Crystal  Symmetry  Case  Method  Remark  Result  observed
monoclinic NiPdGe2  P21/m  -  SevenNet-l3i5 (machine-learned potential)  -  volume 15 Å³ per atom  -
C14 Laves phase Fe2Nb  -  -4.5% biaxial strain parallel to (0001), zero out-of-plane strain  PBEsol  -  mean distance to the nearest neighbour 2.378 Å; shortest distance from Fe to its first shell of neighbours 2.205 Å; longest distance from Fe to its first shell of neighbours 2.350 Å  -
hexagonal MnPbO3  P63/mmc  -  HSE06  -  net moment 0.6 μB per atom  -
trigonal Hg2SSe  P3m1  -  PBE  -  density 7.352 g/cm³; mean distance to the nearest neighbour 2.635 Å; lattice constant a 4.337 Å; lattice constant c 21.31 Å; mean distance from the Hg site to its 4 nearest neighbours 2.659 Å  -
monoclinic KH2PO3S  Cm  -  PBEsol  -  static permittivity 7  -
rhombohedral Co3Hg3B4O12  R3  -  PBE+U  -  energy of formation -1.8 eV per atom  -
tetragonal Zr4HfO10  I4/m  +1.5% biaxial strain parallel to (001), zero out-of-plane strain  PBEsol  doubtful: the result may have an error that comes from the set-up or the analysis  mean electron mass 0.80 electron masses  -
cubic SnMg2  -  -  PBEsol  -  longitudinal speed of sound in a polycrystal 4.753 km/s; transverse speed of sound in a polycrystal 2.791 km/s; elastic Debye temperature 313.1 K  Debye temperature = 240 K (300 K)
trigonal Al4TeSe2S  P3m1  -  LDA  -  hole mass (harmonic mean over directions) 0.302 m_e  -
cubic PrN  Fm-3m  -  MACE-MPA-0 (machine-learned potential)  -  bulk modulus 144 GPa  -
orthorhombic Al3GaN4  Pmc21  Pmc21 configuration, 33% heteroatomic pairs  LDA  doubtful: it includes the strain energy of another functional's geometry  energy relative to the Pmc21 order with 42% unlike pairs 0.558 meV/atom  -
rhombohedral Zr2Hf2C3N  R-3m  -  PBEsol  -  lattice constant a 3.265 Å; lattice constant c 31.95 Å; density 9.957 g/cm³; mean distance to the nearest neighbour 2.279 Å  -